HSE06 hybrid DFT run on Pr3BiO7 (Cmcm) (remark: 4f levels left out) finished: theoretical smallest direct gap = 2.85 eV, theoretical band gap including spin-orbit coupling = 2.62 eV, theoretical minimum direct band gap with spin-orbit coupling = 2.85 eV
r2SCAN meta-GGA run on Nb2Cr4Si3C3 (C2/c) finished: mean atomic volume = 11.3 Å^3/atom
HSE06 hybrid DFT run on Na4MnGe2Se6 (C2) finished: theoretical band gap = 2.72 eV [observed: Na4MnGe2Se6 (monoclinic): band gap = 1.95 eV]
r2SCAN meta-GGA run on Ag7Zn5Sn (Imm2) finished: average QTAIM charge of Ag = -0.16 e, average QTAIM charge of Zn = 0.18 e, average QTAIM charge of Sn = 0.21 e